{"compound": "Sc₂O₃", "space_group": "R3̄c, No. 167", "system": "Na interstitial", "method": "the study of a defect (r2SCAN, against HSE06's band edges, with one trapped carrier's self-interaction removed)", "defect formation enthalpy at mid-gap EF under the growth conditions most favourable to the defect [eV]": 0.54, "interstitial formation energy at mid-gap (elemental reference) [eV]": 0.54}
{"compound": "Ag₃AsS₄", "space_group": "Pmn2₁, No. 31", "system": "Zr replacing As", "method": "the study of a defect (r2SCAN, against HSE06's band edges)", "defect formation enthalpy at mid-gap EF under the growth conditions most favourable to the defect [eV]": 1.37}
{"compound": "In₂AlSb₃", "space_group": "I4̄m2, No. 119", "system": "Ni interstitial", "method": "the study of a defect (r2SCAN+rVV10, against HSE06's band edges)", "defect formation enthalpy at mid-gap EF under the growth conditions most favourable to the defect [eV]": 2.10, "interstitial formation energy at mid-gap (elemental reference) [eV]": 1.24}
{"compound": "Cu2CdGeTeS3", "space_group": "Cm", "system": "K on Cd's site", "method": "the study of a defect (r2SCAN, against HSE06's band edges)", "defect formation enthalpy at mid-gap EF under the growth conditions most favourable to the defect [eV]": 1.39, "E_form (lowest-energy defect site, midgap EF, growth conditions favouring the defect) [eV]": 1.39}
{"compound": "ordered Cd₀.₂₅Zn₀.₇₅Se", "space_group": "P4̄3m, No. 215", "system": "F interstitial", "method": "the study of a defect (r2SCAN, against HSE06's band edges)", "defect formation enthalpy at mid-gap EF under the growth conditions most favourable to the defect [eV]": 0.94, "interstitial formation energy at mid-gap (elemental reference) [eV]": -2.09}
{"compound": "TaTeCl₉", "space_group": "C2/c, No. 15", "system": "Hf replacing Ta", "method": "the study of a defect (r2SCAN+rVV10, against HSE06's band edges, with one trapped carrier's self-interaction removed)", "defect formation enthalpy at mid-gap EF under the growth conditions most favourable to the defect [eV]": 0.82}
{"compound": "Ag₂HgGeSeS₃", "space_group": "Cm, No. 8", "system": "Fe replacing Ag", "method": "the study of a defect (r2SCAN, against HSE06's band edges)", "defect formation enthalpy at mid-gap EF under the growth conditions most favourable to the defect [eV]": 0.08}
{"compound": "Cu4Sn7S16", "space_group": "R3m", "system": "interstitial Al", "method": "the study of a defect (r2SCAN, against HSE06's band edges)", "defect formation enthalpy at mid-gap EF under the growth conditions most favourable to the defect [eV]": 1.05, "interstitial formation energy at mid-gap (elemental reference) [eV]": -1.54}
{"compound": "HoSeBr", "space_group": "Pmmn, No. 59", "system": "Cu interstitial", "method": "the study of a defect (r2SCAN+rVV10, against HSE06's band edges)", "defect formation enthalpy at mid-gap EF under the growth conditions most favourable to the defect [eV]": 0.84, "interstitial formation energy at mid-gap (elemental reference) [eV]": 0.84}
{"compound": "monoclinic GeP", "space_group": "C2/m, No. 12", "system": "C interstitial", "method": "the study of a defect (r2SCAN+rVV10, against HSE06's band edges)", "defect formation enthalpy at mid-gap EF under the growth conditions most favourable to the defect [eV]": 3.11, "interstitial formation energy at mid-gap (elemental reference) [eV]": 3.11}
{"compound": "Al17O21N3", "space_group": "P1", "system": "Hg on Al's site", "method": "the study of a defect (r2SCAN, against HSE06's band edges, with one trapped carrier's self-interaction removed)", "defect formation enthalpy at mid-gap EF under the growth conditions most favourable to the defect [eV]": 4.60}
{"compound": "ordered Sn₀.₅Ge₀.₂₅Si₀.₂₅", "space_group": "I4̄2d, No. 122", "system": "O interstitial", "method": "the study of a defect (r2SCAN, against HSE06's band edges)", "defect formation enthalpy at mid-gap EF under the growth conditions most favourable to the defect [eV]": 2.33, "interstitial formation energy at mid-gap (elemental reference) [eV]": -2.20}
{"compound": "Mg₃P₂", "space_group": "P3̄m1, No. 164", "system": "Ge replacing P", "method": "the study of a defect (r2SCAN+rVV10, against HSE06's band edges)", "defect formation enthalpy at mid-gap EF under the growth conditions most favourable to the defect [eV]": 0.80}
{"compound": "Cu₄Mo₅O₁₇", "space_group": "P1̄, No. 2", "system": "Sn replacing O", "method": "the study of a defect (r2SCAN, against HSE06's band edges)", "defect formation enthalpy at mid-gap EF under the growth conditions most favourable to the defect [eV]": 4.65}
{"compound": "zinc blende BeTe", "system": "As replacing Te", "method": "the study of a defect (r2SCAN, against HSE06's band edges)", "defect formation enthalpy at mid-gap EF under the growth conditions most favourable to the defect [eV]": -0.05}
{"compound": "InAsS₄", "space_group": "I4̄, No. 82", "system": "Ti replacing In", "method": "the study of a defect (r2SCAN+rVV10, against HSE06's band edges)", "defect formation enthalpy at mid-gap EF under the growth conditions most favourable to the defect [eV]": 1.40}